Simulation summary

Q: What does DFT-r2SCAN give for the silicon-oxygen pair (Si_C–O_i) in 4H-carborundum (4H polytype, charge 0, C1 symmetry, local vibrational mode: the 2nd highest of 3 found about its light atoms, an asymmetric Si-Si-Si stretch, in a phonon gap) (remark: its lab check passed, but had no case like this; the structure changed as it relaxed)?
A: The ²⁸Si→³⁰Si isotope shift of the harmonic frequency for the defect's Si atom is -10.6 1/cm and the isotope shift of the harmonic wavenumber (³⁰Si in place of ²⁸Si at a Si 2.13 Å from the defect's Si) is -5.7 cm-1.

Task: estimate the DFT-r2SCAN result for the carbon-hydrogen pair (C_O–H_i) in alpha-aluminium oxide (charge +1, C1 symmetry, local vibrational mode: the 3rd highest of 3, a bend or wag of H across its bond to C).
Answer: change in harmonic wavenumber when the defect's carbon-12 atom is replaced by carbon-13 -2.1 1/cm and harmonic wavenumber shift Δν for ¹⁸O-for-¹⁶O substitution at one oxygen atom 1.71 Å from the defect's carbon -2.6 1/cm

Q: What does DFT-r2SCAN give for N on O's site next to Sn on Hf's site in monoclinic HfO2 (P21/c) (charge +4, at a 3-fold site of O, C1 symmetry, local vibrational mode: the highest of 2) (remark: its lab check passed, but had no case like this)?
A: The change in harmonic vibrational frequency on ¹⁵N labelling of the ¹⁴N atom of the defect is -21.0 1/cm and the harmonic wavenumber shift Δν for ¹⁸O-for-¹⁶O substitution at one oxygen atom 1.35 Å from the defect's nitrogen is -17.3 1/cm.

Task: estimate the DFT-r2SCAN result for a boron-vacancy complex (B_Si–V_Si) in diamond cubic elemental silicon (charge -1, C3v symmetry, local vibrational mode: the only one, 2-fold degenerate) (remark: the ground state's spin is unsure).
Answer: change in harmonic wavenumber when the defect's boron-11 atom is replaced by boron-10 26.5 1/cm

Q: What does DFT-r2SCAN give for the carbon-oxygen pair (C_N–O_i) in β-trisilicon tetranitride (charge +1, Cs symmetry, local vibrational mode: the highest of 2, mainly a stretch of O-C)?
A: The change in harmonic wavenumber when the defect's carbon-12 atom is replaced by carbon-13 is -32.9 1/cm and the harmonic wavenumber shift Δν on substituting ¹⁸O for ¹⁶O at the defect's oxygen site is -46.5 1/cm.

Task: estimate the DFT-r2SCAN result for the carbon-hydrogen pair (C_O–H_i) in ordered Hf0.5Zr0.5O2 (Pc) (polar orthorhombic phase, Hf and Zr in alternate (001) planes, charge +3, at a 3-fold site of O, C1 symmetry, local vibrational mode: the highest of 5, mainly a stretch of C-H) (remark: the structure may be metastable in r2SCAN).
Answer: H→D isotope shift of the defect's harmonic vibrational frequency -808.3 1/cm, ν(H)/ν(D) (harmonic, H → D at the defect) 1.367 and change in harmonic wavenumber when the defect's carbon-12 atom is replaced by carbon-13 -7.5 1/cm

Q: What does DFT-r2SCAN give for interstitial C in β-Ga2O3 (C2/m) (charge 0, at a 3-fold site of O, C1 symmetry, local vibrational mode: the highest of 2, mainly a stretch of O-C) (remark: its lab check passed, but had no case like this)?
A: The change in harmonic wavenumber when the defect's carbon-12 atom is replaced by carbon-13 is -33.8 1/cm and the harmonic wavenumber shift Δν for ¹⁸O-for-¹⁶O substitution at one oxygen atom 1.25 Å from the defect's carbon is -37.5 1/cm.

Task: estimate the DFT-r2SCAN result for the silicon-nitrogen pair (Si_Ga–N_i) in wurtzite gallium(III) nitride (P63mc) (charge 0, Cs symmetry, local vibrational mode: the 4th highest of 11, mainly a stretch of N-Si).
Answer: ²⁸Si→³⁰Si isotope shift of the harmonic frequency for the defect's Si atom -5.1 1/cm and harmonic wavenumber shift Δν for ¹⁵N-for-¹⁴N substitution at one nitrogen atom 1.77 Å from the defect's silicon -16.9 1/cm

Task: estimate the DFT-r2SCAN result for the carbon-oxygen pair (C_Si–O_i) in α-quartz silicon dioxide (P3221) (charge 0, C1 symmetry, local vibrational mode: the 4th highest of 5, in a phonon gap) (remark: its lab check passed, but had no case like this).
Answer: change in harmonic wavenumber when the defect's carbon-12 atom is replaced by carbon-13 -7.9 1/cm and harmonic wavenumber shift Δν on substituting ¹⁸O for ¹⁶O at the defect's oxygen site -2.1 1/cm